Calculated properties

- As_Ga near the interface of pseudomorphic In0.5Ga0.5As on InP(001), distance from interface 1 into In0.5Ga0.5As = 2.3 Å, 4 bonds to As: DFT-HSE06 (remark: one site in one model) net spin moment (charge state +2) 0.00 μB, length of the As atom's shortest bond, to As (charge state +2) 2.468 Å, intrinsic atomic orbital (IAO) charge of the As atom (charge state +2) 0.34 e
- Si vacancy near the interface of SiO2 on the polar faces of 4H-SiC (model 3), 5.8 Å into 4H-SiC from interface 1 (Si face, (0001), 4H-SiC/SiO2), site bonded to 4 C: DFT-HSE06 (remark: one site in one model) net spin moment (charge state -1) 3 μB, shortest distance across the vacancy, C-C (charge state -1) 3.18 Å, largest Hirshfeld spin of one atom, on C (charge state -1) 0.49 μB
- missing O atom with 2 F atoms added, near the boundary of amorphous La2O3 on amorphous HfO2, 0.5 Å into the a-HfO2 from interface 1: DFT-HSE06 (remark: one site in one model; its depth differs with its charge) net spin moment (charge state +4) 2 μB, largest Hirshfeld spin of one atom, on O (charge state +4) 0.69 μB
- single arsenic vacancy near the interface of fully strained In0.5Ga0.5P on (001)-oriented GaAs, distance from interface 1 into GaAs = 4.9 Å, 4 bonds to Ga: DFT-HSE06 (remark: one site in one model) net spin moment (charge state -1) 0.00 μB, shortest distance across the vacancy, Ga-Ga (charge state -1) 2.79 Å